Simulation summary

Fe₃Pd intermetallic (space group R3̄m, #166)
functional: WC
density of states within about 0.2 eV of the Fermi level: 0.772 states/eV per atom
mean Fermi velocity: 3.724 10⁵ m/s
spin polarisation near the Fermi level: -49.45 %
largest spin moment on one atom: 2.648 μB